With HSE, we obtain for a Sc_Hf-Si_Hf pair in ferroelectric orthorhombic HfO2 (charge -2, spin 1/2, about C1 symmetry, nucleus: O with 3 Hf at 2.08 to 2.14 Å, 2.65 Å from the atom with the most spin) (remark: the electron may be partly the host's own) a p-projected spin magnetization within the atom's PAW sphere of 0.021 electrons.